{"compound": "amorphous Hf57Al43 oxynitride with 22% N", "method": "r²SCAN+rVV10", "remark": "a learned potential made the glass; this method failed its lab check; its conductivities tend to be low", "AF thermal conductivity at 600 K [W/m·K]": 1.03}
{"compound": "amorphous SiCaON (29.1 at.% Si, 9.2 at.% Ca, 50.6 at.% O and 11.1 at.% N)", "method": "r²SCAN+rVV10", "remark": "a learned potential made the glass; this method failed its lab check; its conductivities tend to be low", "AF thermal conductivity at 100 K [W/m·K]": 0.441, "AF thermal conductivity at 150 K [W/m·K]": 0.620, "AF thermal conductivity at 200 K [W/m·K]": 0.744, "AF thermal conductivity at 250 K [W/m·K]": 0.834, "AF thermal conductivity at 400 K [W/m·K]": 0.991, "AF thermal conductivity at 500 K [W/m·K]": 1.05}
{"compound": "amorphous La2O3", "system": "interstitial Ca, mean over sites", "method": "HSE06", "remark": "this method failed its lab check; a learned potential made the glass", "(+/2+) double donor level above the valence band [eV]": 3.98, "(+/2+) double donor level below the conduction band [eV]": 0.80, "(0/+) donor level above the valence band [eV]": 4.23, "(0/+) donor level below the conduction band [eV]": 0.55}
{"compound": "amorphous Si-Zr-O (cation ratio Si:Zr = 81:19)", "method": "r²SCAN+rVV10", "remark": "a learned potential made the glass; this method failed its lab check; its conductivities tend to be low", "κ at 300 K in the Allen-Feldman model [W/m·K]": 0.802, "thermal diffusivity a (T = 300 K) [mm²/s]": 0.454}
{"compound": "amorphous silicon titanium niobium oxide (Ti/(Si+Ti+Nb) = 0.32, Nb/(Si+Ti+Nb) = 0.31)", "method": "r²SCAN+rVV10", "remark": "a learned potential made the glass", "mass per unit volume [g/cm^3]": 3.43}
{"compound": "amorphous Ge44Se35Te21", "method": "r²SCAN+rVV10", "remark": "a learned potential made the glass", "density (d) [g/cm^3]": 4.976, "modulus of elasticity in tension [GPa]": 24.938, "average coordination number Z": 2.850, "mean bond distance [Å]": 2.558, "formation energy relative to the pure elements [eV atom⁻¹]": -0.075}
{"compound": "amorphous Se-As-Te (24 at.% As and 8 at.% Te, balance Se)", "method": "r2SCAN", "remark": "a learned potential made the glass", "static k value": 11.587}
{"compound": "amorphous Te-As-Sb (29 at.% As and 20 at.% Sb, balance Te)", "method": "r²SCAN+rVV10", "remark": "a learned potential made the glass; this method failed its lab check; its conductivities tend to be low", "AF thermal conductivity at 100 K [W/m·K]": 0.131, "AF thermal conductivity at 150 K [W/m·K]": 0.136, "AF thermal conductivity at 200 K [W/m·K]": 0.138, "AF thermal conductivity at 250 K [W/m·K]": 0.139, "AF thermal conductivity at 400 K [W/m·K]": 0.140, "AF thermal conductivity at 500 K [W/m·K]": 0.140}
{"compound": "amorphous HfSiO₄", "system": "Cl(O) center, mean over sites", "method": "HSE06", "remark": "this method missed its lab check; a learned potential made the glass", "Et − EV, vertical transition 0 → +1 [eV]": 3.01, "vertical charge transition level below the CBM, charge 0 to +1 [eV]": 2.92}
{"compound": "amorphous AlSiON (23.6 at.% Al, 18.5 at.% Si, 29 at.% O and 29 at.% N)", "method": "r²SCAN+rVV10", "remark": "a learned potential made the glass; this method failed its lab check; its conductivities tend to be low", "κ at 300 K in the Allen-Feldman model [W/m·K]": 1.36, "thermal diffusivity a (T = 300 K) [mm²/s]": 0.607}
{"compound": "amorphous Ta62B26N6Nb6", "method": "r2SCAN", "remark": "a learned potential made the glass; this method failed its lab check", "total thermal conductivity at 300 K [W/m·K]": 4.31, "electronic thermal conductivity at 300 K [W/m·K]": 3.83, "vibrational contribution to the thermal conductivity at 300 K [W/m·K]": 0.49}
{"compound": "amorphous aluminum silicon tantalum titanium oxide (Si/(Al+Si+Ta+Ti) = 0.29, Ta/(Al+Si+Ta+Ti) = 0.19, Ti/(Al+Si+Ta+Ti) = 0.05)", "method": "r2SCAN", "remark": "a learned potential made the glass", "energy of formation (E_form) [eV atom⁻¹]": -3.016}
{"compound": "amorphous HfYON (27.5 at.% Hf, 11.8 at.% Y, 36.4 at.% O and 24.3 at.% N)", "method": "r²SCAN+rVV10", "remark": "a learned potential made the glass", "κ_min (Cahill-Pohl, 300 K) [W/m·K]": 0.87, "glass-limit thermal conductivity from Cahill's formula for T ≫ ΘD [W/m·K]": 0.96, "longitudinal acoustic velocity [km/s]": 4.86, "transverse speed of sound [km/s]": 2.50}
{"compound": "amorphous LaHfSiON (16.9 at.% La, 14 at.% Hf, 5.9 at.% Si, 59.4 at.% O and 3.8 at.% N)", "method": "r²SCAN+rVV10", "remark": "a learned potential made the glass", "density (d) [g/cm^3]": 6.853, "modulus of elasticity in tension [GPa]": 96.378, "mean coordination of the cations": 6.154, "mean bond distance [Å]": 2.269, "formation energy relative to the pure elements [eV atom⁻¹]": -3.520}
{"compound": "amorphous W-Al (29 at.% Al, balance W)", "method": "r2SCAN", "remark": "a learned potential made the glass; some cells are partly ordered; this method failed its lab check", "thermal conductivity κ at 600 K [W/m·K]": 9.03}
{"compound": "amorphous In38Ga33Zn29 oxide", "method": "r²SCAN+rVV10", "remark": "a learned potential made the glass", "harmonic phonon specific heat at 100 K [J/(g K)]": 0.194, "harmonic phonon specific heat at 150 K [J/(g K)]": 0.280, "harmonic phonon specific heat at 200 K [J/(g K)]": 0.345, "harmonic phonon specific heat at 250 K [J/(g K)]": 0.393, "harmonic phonon specific heat at 300 K [J/(g K)]": 0.428, "harmonic phonon specific heat at 400 K [J/(g K)]": 0.472}
{"compound": "amorphous silicon germanium niobium oxide (Ge/(Si+Ge+Nb) = 0.26, Nb/(Si+Ge+Nb) = 0.11)", "method": "r²SCAN+rVV10", "remark": "a learned potential made the glass", "κ_min (Cahill-Pohl, 300 K) [W/m·K]": 0.86, "glass-limit thermal conductivity from Cahill's formula for T ≫ ΘD [W/m·K]": 0.95, "longitudinal acoustic velocity [km/s]": 4.74, "transverse speed of sound [km/s]": 2.88}
{"compound": "amorphous SiMgBON (25.8 at.% Si, 9.7 at.% Mg, 6.8 at.% B, 30.6 at.% O and 27.2 at.% N)", "method": "r²SCAN+rVV10", "remark": "a learned potential made the glass", "high-frequency dielectric constant ε∞": 3.11, "ε_static": 7.64}
{"compound": "amorphous Hf67Nb33 oxide", "method": "r²SCAN+rVV10", "remark": "a learned potential made the glass", "harmonic phonon specific heat at 100 K [J/(g K)]": 0.134, "harmonic phonon specific heat at 150 K [J/(g K)]": 0.200, "harmonic phonon specific heat at 200 K [J/(g K)]": 0.252, "harmonic phonon specific heat at 250 K [J/(g K)]": 0.291, "harmonic phonon specific heat at 300 K [J/(g K)]": 0.320, "harmonic phonon specific heat at 400 K [J/(g K)]": 0.357}
{"compound": "amorphous SiYAlON (28.2 at.% Si, 8.3 at.% Y, 5 at.% Al, 23.4 at.% O and 35.2 at.% N)", "method": "r²SCAN+rVV10", "remark": "a learned potential made the glass; this method failed its lab check; its conductivities tend to be low", "κ at 300 K in the Allen-Feldman model [W/m·K]": 1.01, "thermal diffusivity a (T = 300 K) [mm²/s]": 0.484}
{"compound": "amorphous Se-As-Sb-Sn (18 at.% As, 11 at.% Sb and 8 at.% Sn, balance Se)", "method": "r²SCAN+rVV10", "remark": "a learned potential made the glass; this method failed its lab check; its conductivities tend to be low", "AF thermal conductivity at 600 K [W/m·K]": 0.155}
{"compound": "amorphous Ta₂O₅", "system": "Feᵢ center, mean over sites", "method": "HSE06", "remark": "this method missed its lab check; a learned potential made the glass; only 3 of 6 sites gave a value", "Et − EV, vertical transition +4 → +3 [eV]": 2.27, "vertical charge transition level below the CBM, charge +4 to +3 [eV]": 2.64, "Et − EV, vertical transition 0 → +1 [eV]": 3.62, "vertical charge transition level below the CBM, charge 0 to +1 [eV]": 1.30}
{"compound": "amorphous aluminum germanium silicon boron oxide (Ge/(Al+Ge+Si+B) = 0.14, Si/(Al+Ge+Si+B) = 0.09, B/(Al+Ge+Si+B) = 0.08)", "method": "r²SCAN+rVV10", "remark": "a learned potential made the glass; this method failed its lab check; its conductivities tend to be low", "κ at 300 K in the Allen-Feldman model [W/m·K]": 1.15, "thermal diffusivity a (T = 300 K) [mm²/s]": 0.492}
{"compound": "amorphous hafnium magnesium aluminum oxide (Mg/(Hf+Mg+Al) = 0.19, Al/(Hf+Mg+Al) = 0.07)", "method": "r²SCAN+rVV10", "remark": "a learned potential made the glass", "harmonic phonon specific heat at 500 K [J/(g K)]": 0.368, "harmonic phonon specific heat at 600 K [J/(g K)]": 0.380}